Simulation summary

Compound; Case; Theory; Remark; Isotropic hyperfine constant a of yttrium-89 [MHz]; Axial component b of the ⁸⁹Y hyperfine tensor (where A∥ = a + 2b) [MHz]
C-type yttrium sesquioxide; Al-for-Y substitution complexed with an Al-for-Y substitution (AlY–AlY), charge -1, spin 1/2, on the Y site with 6 O at a mean 2.28 Å and the Y site with 6 O at a mean 2.28 Å, about C1 symmetry, nucleus: Y with 6 O at 2.27 to 2.35 Å, 3.8 Å from the atom with the most spin; DD-PBE0 on HSE06 geometries; "hardly checked against measurements for such a metal; the orbital term is left out, and may be large; the isotropic part lacks core polarization"; -21.2; -1.14